Compound & Space group & Functional & Remark & Magnetic moment [μB per atom] \\
\hline
Ca11LaPd11ScF72 & P1 & DFT (r2SCAN) & - & 0.0 \\
InGa2O4F & R-3m & r²SCAN+rVV10 & - & 0.0 \\
Cr2GeC MAX phase & P63/mmc & DFT (r2SCAN) & - & 0.0 \\
CaAgSF & R-3m & r²SCAN+rVV10 & - & 0.0 \\
PtPb2Bi2 & P4bm & r²SCAN+rVV10 & - & 0.0 \\
ordered Ga0.5Al0.5Te & P-6m2 & optB86b-vdW & - & 0.0 \\
Nb7Ru6B8 & Immm & DFT (r2SCAN) & the magnetic order is undecided & 0.1 \\
CaNdNiTaO6 & P21 & r²SCAN+U & 4f moments left out & 0.0 \\
Sr2IrTaO6 & P21/c & DFT (r2SCAN) & - & 0.0 \\
CaNi3O7 & R-3 & r²SCAN+U+rVV10 & - & 0.0 \\
Cs2Ir5O10 & P21/m & DFT (r2SCAN) & the magnetic order is undecided & 0.0 \\
V2W10O33 & P-1 & hybrid DFT (HSE06) & the magnetic order is undecided & 0.0 \\
ThCo3 & P21/m & DFT (r2SCAN) & - & 0.0 \\
α-oxovanadium(IV) sulfate & P4/n & r²SCAN+rVV10 & - & 0.1 \\
Ta11Ru6Hg2 & I4/mmm & DFT-PBEsol & - & 0.0 \\
ThTaN3 & R3c & DFT (r2SCAN) & - & 0.0 \\
Sc4Ti2C5 & C2/m & DFT (r2SCAN) & - & 0.0 \\
Ti13W2O32 & Fmmm & r²SCAN+rVV10 & - & 0.0 \\
Mg2ZnTeSe2 & Imm2 & r²SCAN+rVV10 & - & 0.0 \\
ordered MgTe0.5Se0.5 & P-4m2 & r²SCAN+rVV10 & - & 0.0 \\
RbSnBr3 (rubidium tin tribromide) & Pnma & hybrid DFT (HSE06) & - & 0.0 \\
AgInGeSe2S2 & C2 & DFT (r2SCAN) & - & 0.0 \\
PdPt4 & R-3m & DFT (r2SCAN) & the magnetic order is undecided & 0.3 \\
Ag11V12O36 & C2 & DFT (r2SCAN) & the magnetic order is undecided & 0.0 \\